First-principles data

At the DFT-r2SCAN level, cubic SnCuFeTi (space group F-43m, cubic) shows a reflectance at 450 nm of 46 %, a reflectance at 550 nm of 45 %, a reflectance at 633 nm of 44 % and a reflectance at 650 nm of 44 %.
According to r2SCAN+U, triclinic Ti3Cr3Fe2Li4O16 (space group P1, triclinic) has a total magnetic moment per atom of 0.1 μB per atom.
At the DFT-r2SCAN level, trigonal magnesium aluminum oxide (MgAl2O4) (space group P3m1, trigonal) shows a ⟨V_Bader⟩(Mg) of 4.7 Å³, a ⟨V_Bader⟩(Al) of 3.3 Å³ and a ⟨V_Bader⟩(O) of 13.6 Å³.
According to DFT-r2SCAN, trigonal NiCo2Sb6 (space group P-31m, trigonal) has a worst-axis ρ0λ of 20.3 ×10⁻¹⁶ Ω m².